{"formula": "Pd4 cluster on defective freestanding 1L-MoS2, with 1 of every 16 top-face S atoms missing", "case": "lowest-energy structure found, unreacted with the surface", "xc": "r²SCAN+rVV10", "remark": "this method missed its lab check; this method wrongly makes the bulk metal magnetic; the flat form isn't level", "per-atom energy with the bulk metal as zero [eV]": 1.08}
{"formula": "hydroxylated α-Al2O3(0001), with 15.3 bridging OH per nm²", "case": "W atom (in a molecule with no bond to the surface; bonded to 4 N) of intact adsorbed W(NtBu)2(NMe2)2, coverage 0.73 per nm²", "xc": "r²SCAN on r²SCAN+rVV10 geometries", "Q_Bader of W (ground state) [e]": 2.42, "QTAIM charge of W in the presence of the core hole, including the hole's charge [e]": 2.15, "Bader electrons gained by the adsorbate upon core-hole creation (overestimates the charge transfer)": 0.06}